According to PET-OMat-S (machine-learned potential), the neutral Cu vacancy (V_{Cu}) in CoNiCuAl2 (P3m1, trigonal) (30-atom cell, from the pure elements) has a defect formation enthalpy ΔHf of 1.66 eV.